Computed values

Compound, Case, Theory, Remark, Result
the reaction AlHF2* → AlHF* + F* on Mo(110), -, harmonic transition-state theory on r2SCAN+rVV10//rev-vdW-DF2, the same calculation in rev-vdW-DF2 missed its lab check on barriers, "log10(k_rev/s⁻¹) at 300 °C, per site at unit coverages 12.1; log10 γ at 300 °C, γ = reaction probability per gas-surface collision 0.0"
Ru(CH₃C(O)CHC(CH₂)O)(acac) dissociation to Ru(acac) + CH₃C(O)CHC(CH₂)O (all species adsorbed on Ru(10-11)), acac: acetylacetonate, harmonic transition-state theory on RPBE//rev-vdW-DF2, "close to its periodic image, so may depend on the cell's size", "log10(k_rev/s⁻¹) at 300 °C, per site at unit coverages -2.4"